First-principles data

W contact on 4H-SiC (0001) by r2SCAN -> interfacial energy 2.53 J/m^2
TaNi3 on ZnSe(001) by r2SCAN -> interfacial energy 1.34 J/m^2
Nb4N5 contact on AlP (001) by r2SCAN -> interfacial energy 1.18 J/m^2
ScAu on H-terminated diamond(110) by r2SCAN -> interfacial energy 0.33 J/m^2
NbGa3 on 4H-SiC(000-1) by r2SCAN -> interfacial energy 1.54 J/m^2
Ni2P contact on Ge (100) by r2SCAN -> interfacial energy 0.79 J/m^2
SrGe contact on InP (100) by r2SCAN -> interfacial energy -0.37 J/m^2
MgPd contact on 4H-SiC (000-1) by r2SCAN -> interfacial energy 1.77 J/m^2
Pd2Si contact on CdTe (001) by r2SCAN -> interfacial energy 0.88 J/m^2
ScPt3 contact on 6H-SiC (000-1) by r2SCAN -> interfacial energy 1.31 J/m^2
Ir2Si on AlGaN2(0001) by r2SCAN -> interfacial energy 1.46 J/m^2
ZrSi contact on Si (100), with interfacial S by r2SCAN -> interfacial energy 1.27 J/m^2
MoB contact on BP (001) by r2SCAN -> interfacial energy 0.98 J/m^2
Y2In contact on AlGaN2 (0001) by r2SCAN -> interfacial energy 0.39 J/m^2
Ti2N contact on GaN (0001) by r2SCAN -> interfacial energy 0.38 J/m^2
WGe2 on CdZnTe2(001) by r2SCAN -> interfacial energy 1.48 J/m^2